With PBE0, we obtain for AlN [F-43m] (-2% biaxial strain in the (111) plane) a theoretical band gap E<sub>g</sub> of 5.23 eV. In experiments on unstrained AlN (zincblende, F-43m), the band gap is 5.4 eV (indirect).
Calculations on trigonal Ga<sub>3</sub>InTe<sub>4</sub> [P3m1, No. 156] with PET-MAD-S 1.6+D3(BJ) (machine-learned potential) yield a K<sub>0</sub> of 25 GPa.
With DFT (LDA), we obtain for an atomically thin sheet of VZrHfSe<sub>6</sub> (biaxially strained in plane by +0.5%) a magnetization M of 0.20 μB/atom.
Calculations on an atomically thin sheet of PtZrSe<sub>2</sub>Te<sub>2</sub> with DFT-PBEsol (remark: doubtful) yield a VBM depth below vacuum of 4.70 eV.